First-principles data

Crystal; Symmetry; Case; Method; Result
GeSeTe; Immm; -; LDA; formation energy -0.04 eV/atom
orthorhombic Au6CdPb; Pmm2; -; GGA-PBEsol; "density of states within about 0.2 eV of the Fermi level 0.350 states/eV per atom; shear modulus (Hill average) 13.51 GPa; Young's modulus (Hill average) 39.00 GPa; Poisson's ratio (Hill average) 0.444; longitudinal speed of sound in a polycrystal 2.820 km/s; transverse speed of sound in a polycrystal 0.897 km/s"
rhombohedral Rb2Pb2AsP; R3m; on the lattice of Cs2Pb2AsP; GGA-PBEsol; hole mass (harmonic mean over directions) 0.447 m_e
orthorhombic Cs4Hg2AsSb; Amm2; -; LDA; calculated band gap 0.00 eV
orthorhombic ordered TaSi0.5Ge0.5; Pmmm; -; revTPSS; "density of states within about 0.2 eV of the Fermi level 0.412 states/eV per atom; mean Fermi velocity 8.179 10⁵ m/s"
monoclinic CoIn2Si2; C2/m; -; LDA; density of states within about 0.2 eV of the Fermi level 0.505 states/eV per atom
monoclinic Be2Si2P3Sb; C2; -; PET-OMAD-S (machine-learned potential); "shear modulus (Hill average) 54.24 GPa; Young's modulus (Hill average) 133.7 GPa; Poisson's ratio (Hill average) 0.232; longitudinal speed of sound in a polycrystal 6.851 km/s; transverse speed of sound in a polycrystal 4.045 km/s; elastic Debye temperature 508.3 K"
monoclinic K4NaLiB2P4; Cm; -; r2SCANh; calculated band gap 2.66 eV
tetragonal NaLiHgTe2; I-4m2; -; LC-ωPBE; calculated smallest direct gap 5.354 eV
hexagonal Hf3Zr3VBi2; P-62m; -; AM05; density of states within about 0.2 eV of the Fermi level 0.839 states/eV per atom
trigonal Ta2TiSiC4; P3m1; +2% biaxial strain in the (10-10) plane; HSE; volume 13.1 Å³/atom
FeCoNi6; Pmm2; -; MEAM (force field); lowest optical phonon at the zone centre (negative if imaginary) 148.6 cm⁻¹